At the ωB97M-V//ωB97X-D3(BJ) level, the Ni⁺ + H dissociation channel of isolated NiH⁺ (remark: not checked against measurements; the double hybrid and the other functionals disagree) shows an energy change on dissociation at 0 K of 1.88 eV.
At the rev-vdW-DF2 level, a substitutional Ta atom in the top layer of Pd(111) shows a Ta height above the topmost atoms of the clean surface of -0.22 angstrom, a distance of Ta from the ideal lattice position of 0.22 angstrom, a d_min(Ta–Pd) of 2.57 angstrom, a Bader charge on Ta of 1.48 e and a largest host-lattice atomic displacement u_max of 0.08 angstrom.
According to DFT-PBEsol, the band of the symmetric Ge-H stretch of GeH2 bonded to Ge and Si (one mode per cell) at the reacting site after the step Ge2H6(g) → Ge2H5* + H* (at neighbouring atoms of two dimers in one row (bare Si and bare Si)) on clean 2×1-reconstructed Si(001) surface (2.4 nm² cell) (remark: not checked against measurements; the product may have lower forms) has an infrared intensity per cell for polarization perpendicular to the surface of 23 km/mol.
At the r2SCAN with half a core hole level, an O atom (neighbours Ga at 1.86 Å (which has 4 O), Zn at 1.95 Å (4 O), In at 2.15 Å (5 O)) in amorphous In-Ga-Zn oxide (In:Ga:Zn = 1:3:6) (defect-free, quenched sample 1, 1 eV broadening, energy scale calibrated to ZnO's measured peak) (remark: such values missed their lab check; a learned potential made the glass) shows an E_onset (O K-edge, σ = 0.25 Mb) of 531.42 eV, a center of gravity of the O K-edge absorption from 528 to 548 eV of 538.89 eV, a position of the 1st of 4 absorption peaks at the O K edge of 533.6 eV, a position of the 2nd of 4 oxygen K-edge absorption peaks of 534.9 eV, an oxygen K-edge NEXAFS peak position (3rd peak out of 4) of 537.1 eV and a photon energy of the 4th of 4 absorption maxima at the oxygen K edge of 543.7 eV.
According to LAK on r2SCAN geometries, an O atom (bonded to 2 In and 2 Zn; to 2 In and 1 Zn without the defect; 3.33 Å from the defect) at an O vacancy (charge +2; the missing O was bonded to 2 In and 1 Ga; nearest metals In at 2.1 Å, In at 2.5 Å, Ga at 2.6 Å, Ga at 3.2 Å and Zn at 3.6 Å) in low-density amorphous InGaZnO4 (5.53 g/cm³) (remark: such values missed their lab check; a learned potential made the glass; includes a lasting rearrangement of the glass) has a ¹⁷O C_Q of 2.70 MHz.
According to DFT (r2SCAN), an unsupported nanowire of diameter 0.83 nm with its axis along [10-10], made of C1 W1 [P-6m2] (26 atoms per repeat, as W13C13) (remark: magnetic here, unlike the bulk, perhaps spuriously; another spin state competes) has a DOS at E_F of 0.305 states/(eV atom).
At the scalar-relativistic ωB97M-V level, the Nb–Au pair (neutral atoms, isolated) (lowest electronic state found, head-on collision, by centre-of-mass energy) (remark: not checked against measurements) shows a closest-approach distance at 1 eV of 1.982 angstrom, a closest-approach distance at 3 eV of 1.884 angstrom, a closest-approach distance at 10 eV of 1.694 angstrom, a closest-approach distance at 30 eV of 1.466 angstrom, a closest-approach distance at 100 eV of 1.200 angstrom and a closest-approach distance at 300 eV of 0.967 angstrom.
At the DD-r2SCAN level, F at the O position adjacent to F at the O position in Mg1 O1 (in its lowest form at each charge) (remark: not checked against measurements) shows an algebraically smallest eigenvalue of P_ij, the elastic dipole tensor, in the 0 charge state (positive if the crystal expands) of 14.1 eV, a P_2 (q = 0), elastic dipole tensor eigenvalue with P_1 ≤ P_2 ≤ P_3 (positive for expansion) of 14.9 eV and a highest principal component of the elastic dipole tensor, P_max (charge state 0, positive for expansion of the host) of 22.5 eV.
At the harmonic transition-state theory on optB88-vdW//rev-vdW-DF2 level, cleavage of hydrogen from surface-bound SiH2CH3, with SiHCH3 and H both staying adsorbed, on Mo5Si3(110) terminated by silicon (remark: the same calculation in rev-vdW-DF2 missed its lab check on barriers; the barrier may be too low, as DFT didn't follow the whole path) shows a log₁₀ of the forward rate constant k_f (s⁻¹) at 200 °C of 6.3, a log₁₀ of the forward rate constant k_f (s⁻¹) at 300 °C of 7.4, a log₁₀ of the forward rate constant k_f (s⁻¹) at 400 °C of 8.3 and a base-10 logarithm of the per-site reverse rate constant in s⁻¹ at 300 °C and unit coverages of 7.5.
According to RPBE//rev-vdW-DF2, a (111) slab of Rh2 Si1 [Pnma] (outer planes as cut: Si/Rh/Rh/Si at depths of 0.0/0.1/0.3/0.4 Å, axes: 5.5 × 3.9 × 7.4 Å) (remark: not checked against measurements) has a WF of 4.52 eV.
According to rev-vdW-DF2//r2SCAN+rVV10, the etch step (*Si)2(*SiH)GeH + H2O(g) → (*Si)2GeH(OH) + *SiH2 (H2O breaking the Ge-Si dimer bond) on Si0.5Ge0.5(100)-(2×1), with one H on each dimer atom (at a site where one Ge atom starts bonded to H at 1.54, Si at 2.40, Si at 2.41, Si at 2.44 Å, 1.22 nm² cell) (remark: not checked against measurements; one random arrangement of the alloy) has an adsorption energy of the reactant in the initial state, negative when bound of -0.22 eV and a reaction energy ΔE_r from the isolated reactants to the product of 0.04 eV.
At the DFT (r2SCAN) level, non-polar orthorhombic (Pbcn) Hf0.5Zr0.5O2 with In on 6.25% of the cation sites and Ta on 6.25% of the cation sites (stress-free, one quasi-random Hf14Zr14In2Ta2O64 cell) (remark: not checked against measurements) shows an energy difference from the polar Pca2_1 phase, E − E(Pca2_1) of 25.1 meV per formula unit.
According to rev-vdW-DF2, CH2C(O)CHNCH2O adsorbed on Cu(111) has a smallest bond length between O of the adsorbate and Cu of the surface of 2.01 angstrom, a smallest bond length between N of the adsorbate and Cu of the surface of 2.02 angstrom, a maximum C-C bond length within the adsorbate of 1.46 angstrom, a longest C–O bond in the adsorbed species of 1.38 angstrom and a longest C–N bond in the adsorbed species of 1.49 angstrom.
At the r2SCAN-D4/SMD//B3LYP-D4 level, aqueous Nb-O scission with the HF/H3O⁺ pair as the etchant (NbO(OH)2-ONbO(OH)2 cluster for Nb2O5) (3 further explicit waters, etchant at 1 mol/L, its parts already together, a path on which the metal first binds the new group) (remark: this method missed its lab check; the metal has fewer neighbors than in many solids, so may react far more easily than its film; the metal may hold too few waters; ωB97M-V's barriers on metals are below measured ones; forms with a further bridge, which can be much lower, were left out) shows a Gibbs free energy barrier at 25 °C (largest rise from the reactants or any preceding minimum) of 30.5 kJ/mol and a log₁₀(k_TST/s⁻¹) per bond (25 °C, [preassociated etchant] = 1 M) of 7.5.
At the ωB97M(2)//PBE0-D3(BJ) level, the gas-phase reaction Hf(iPr)4 → Hf(iPr)3 + iPr (remark: not checked against measurements) shows a reaction enthalpy for bond cleavage at 298 K of 312.7 kJ/mol.
According to r2SCAN+rVV10, HF adsorbed on fluorinated hexagonal La2O3(0001), with 15.0 F per nm² (coverage 0.83 per nm², intact) (remark: one of several forms of this termination; the surface is metastable, as it has a lower form) has a substrate deformation energy E_def,sub of 0.19 eV, an adsorbate deformation energy of 0.07 eV, an interaction energy of the deformed adsorbate and surface of -0.93 eV, a nonlocal vdW term of the adsorption energy of -0.10 eV, a ZPE change on adsorption of 0.08 eV and a harmonic wavenumber of the highest-frequency adsorbate mode of 3077 cm^-1.
According to DD-PBE0 on HSE06 geometries, N at the O position in hafnon (HfSiO4) (charge +3, spin 1, about C1 symmetry) (remark: such values missed their lab check; this charge is never the stable one; a lower, rearranged state exists; not corrected for spin contamination) has an electron spin dipole-dipole part of the fine-structure parameter D of 46087 MHz and a magnitude of the zero-field splitting parameter E (spin-spin contribution only) of 511 MHz.
According to r2SCAN-D4/SMD//B3LYP-D4 with no outer waters, the aqueous equilibrium [Fe(H2O)6]³⁺ + C2H8N2 ⇌ [Fe(C2H9N2)(OH)(H2O)4]³⁺ + H2O (ligand, in any protonation state: ethylenediamine) (remark: the same calculation in ωB97M-V/SMD missed its lab check; the method's mean absolute error on like measurements is 8.8 log units) has a log10 of the complex formation constant at 25 °C of 20.9.
According to DFT (r2SCAN), the (111) ESF in Ga1 N1 [F-43m] (repeated every 49 Å) (remark: not checked against measurements; a shift away from the gap comes only from the repetition) has a calculated band gap reduction of 0.017 eV, a ΔE_v relative to the perfect crystal of 0.029 eV and a conduction band minimum relative to that of the pristine bulk of 0.012 eV.
According to LC-ωPBE-D3(BJ)/SMD//B3LYP-D4, the aqueous-phase scission of the Si-C linkage by HF in the Si(OH)3-CH3 cluster representing a low-κ SiCOH dielectric (3 further explicit waters, etchant at 1 mol/L, associative path) (remark: this method missed its lab check) has a Gibbs free energy of the reactant complex relative to the separated reactants at 25 °C of 19.3 kJ/mol, a G_rel of the Si–F bond-forming, H-transfer transition state TS1 (25 °C, zero at separated reactants) of 79.8 kJ/mol, a G(adduct intermediate) − G(separated reactants) at 25 °C of 71.3 kJ/mol, a relative Gibbs energy of TS2 at 25 °C (Si-C cleavage and 2 H transfers, separated reactants = 0) of 165.0 kJ/mol and a Gibbs free energy of the product complex relative to the separated reactants at 25 °C of -78.7 kJ/mol.
At the rev-vdW-DF2 level, the N(CH3)2-covered Si-terminated (10-11) surface of hexagonal MoSi2 (1.07 nm² cell) (remark: the surface itself rearranges) shows an electron work function at a surface coverage of 3.7 nm⁻² of 3.25 eV, a Bader net charge per adsorbed species (mean) at 3.7/nm² of -0.74 e, an electron work function at a surface coverage of 4.7 nm⁻² of 3.24 eV, a Bader net charge per adsorbed species (mean) at 4.7/nm² of -0.74 e, an electron work function at a surface coverage of 5.6 nm⁻² of 3.04 eV and a Bader net charge per adsorbed species (mean) at 5.6/nm² of -0.74 e.
According to DFT (r2SCAN), interstitial Si in N1 Ta1 [P-6m2] (remark: not checked against measurements; it pushes an atom of N off its site) has a dissolution energy of Si, referenced to bulk Si of 8.94 eV.
According to PBE0-D3(BJ)/SMD//B3LYP-D4, the Si(CH3)3-OSiH3 + H2O reaction (aqueous, H2SO4-assisted, Si-O cleavage, low-k OSG cluster model) (3 further explicit waters, etchant at 1 mol/L, its parts already together, associative path) (remark: this method missed its lab check) has a Gibbs free energy of the reactant complex relative to the separated reactants at 25 °C of 23.9 kJ/mol, a G_rel of the Si–O bond-forming, H-transfer transition state TS1 (25 °C, zero at separated reactants) of 95.3 kJ/mol, a G(adduct intermediate) − G(separated reactants) at 25 °C of 89.9 kJ/mol, a free energy of the second transition state (Si–O bond breaking and hydrogen transfer) with respect to the isolated reactants at 25 °C of 90.9 kJ/mol and a Gibbs free energy of the product complex relative to the separated reactants at 25 °C of 30.2 kJ/mol.
At the DFT (r2SCAN) level, interstitial O (O_i) diffusion in Ni2 Si1 [Pnma] (remark: not checked against measurements) shows a migration energy E_m along [010] excluding zero-point energy of 1.05 eV and an E_m along [010] (with ZPE) of 1.05 eV.